Calculated properties

formula  space group  system  measured  functional  remark  result
CdPbSe4Sn2  P2/m, No. 10  -  -  BEEF-vdW  -  formation energy from the elements -0.48 eV per atom
AgTl2AlF6  Fm-3m  -  -  WC  without LO-TO splitting  maximum zone-center phonon frequency (no LO-TO splitting) 559 1/cm
1T-PtSe2  -  [11-20] axis strained uniaxially by +1.5%  PtSe2 (1T, P-3m1): band gap 0.62 eV (film, bilayer, scanning tunneling spectroscopy)  DFT-LDA  doubtful: it relaxed to a cell whose proportions differ from the given one's by over 8%  calculated energy gap 0.00 eV
CoSi3Ta8  P422, No. 89  -  -  SevenNet-l3i5 (machine-learned potential)  -  polycrystalline transverse sound velocity 2.192 km/s; θ_D from elastic constants 290.0 K
BaKO6WY  F-43m, No. 216  -  -  PBEsol0  -  calculated energy gap 4.56 eV
NaO4Se  P-1, No. 2  -  -  hybrid DFT (HSE06)  -  calculated direct band gap 5.544 eV; G_VRH 14.33 GPa; modulus of elasticity (Hill average) 36.72 GPa; ν_VRH 0.281; polycrystalline P-wave velocity 3.871 km/s; polycrystalline transverse sound velocity 2.135 km/s
Ag2GaAlS4  I-4  -  -  PET-OMat-S+D3(BJ) (machine-learned potential)  without LO-TO splitting  maximum zone-center phonon frequency (no LO-TO splitting) 437 1/cm
TiInSeS  R3m  on the lattice of ZrInSeS  -  HSEsol  -  electronic density of states near the Fermi level (within about 0.2 eV) 0.606 states/eV per atom; ⟨v_F⟩ 3.661 10⁵ m/s
Ni2Ge  P-62m  -  -  hybrid DFT (HSE06)  -  electronic density of states near the Fermi level (within about 0.2 eV) 0.214 states/eV per atom
AuBaGa2Zn  I-4m2, No. 119  -  -  rMS-RPBEl  -  electronic density of states near the Fermi level (within about 0.2 eV) 0.582 states/eV per atom
LiPdSnY  F-43m, No. 216  -  -  SevenNet-0 (machine-learned potential)  -  formation energy from the elements -0.81 eV per atom
SbSc2Se  R3m, No. 160  -  -  DFT (PBEsol)  -  wavenumber of the lowest-lying optical phonon at the Brillouin zone centre (negative if imaginary) 122.4 1/cm; phonon-induced electrical resistivity parallel to the basal plane at 300 K 52.26 μΩ cm; c-axis ρ_e-ph at 300 K 142.9 μΩ cm; electron-phonon coupling parameter 0.498; electron mean free path at 300 K 3.280 nm
BaKSb  F-43m, No. 216  -  -  DFT (PBEsol)  -  calculated energy gap 1.17 eV
Bi2S3Sn2Te2  Cm, No. 8  -  -  SevenNet-l3i5 (machine-learned potential)  -  V/N 31.2 Å³/atom
BaSn3O4  P-62c  -  -  DD-r²SCANH+SOC  -  calculated direct band gap 3.160 eV
AlHf2Si2  Immm, No. 71  biaxial ε_∥ = -0.8%, (010) plane  -  HSE03  -  V/N 16.6 Å³/atom
MgSc2Zn  Fm-3m, No. 225  -  -  BLYP  -  calculated energy gap 0.00 eV
C2SnV4Zn  P-6m2, No. 187  -  -  DFT (PBEsol)  -  calculated energy gap 0.00 eV
LiCaAs  P-6m2  -  -  DFT-LDA  -  compression modulus 49 GPa
CdK2Te4Th  P2/m, No. 10  -  -  DFT (PBEsol)  -  wavenumber of the lowest-lying optical phonon at the Brillouin zone centre (negative if imaginary) 17.04 1/cm
Cu3Mg2Ni  P-3m1, No. 164  -  -  PET-OMat-S (machine-learned potential)  -  wavenumber of the lowest-lying optical phonon at the Brillouin zone centre (negative if imaginary) 50.24 1/cm
F4MoN2  P-1, No. 2  [100] axis strained uniaxially by -0.8%  -  DFT-LDA  -  total magnetic moment per atom 0.29 μB per atom
AgAu2Zn  P4/mmm, No. 123  under 12 GPa pressure  -  DFT (r2SCAN)  -  lattice parameter a 2.900 Å; unit-cell parameter c 7.284 Å; D_calc 15.38 g/cm^3; mean distance to the closest neighbouring atom 2.695 Å; shortest bond length from Au to its first coordination sphere 2.645 Å; maximum distance from Au to its first-shell neighbors 2.900 Å
Co2MgNi2Sc  Imm2, No. 44  -  -  DFT (r2SCAN)  -  electronic density of states near the Fermi level (within about 0.4 eV) 0.703 states/eV per atom; DOS spin polarization near E_F -41.65 %; highest Γ-point phonon frequency of the simulation cell 334.6 1/cm; maximum site-projected spin moment 1.668 μB; enthalpy of mixing ΔH_mix from the F-43m end members MgScNi4 and MgScCo4 23.00 meV/atom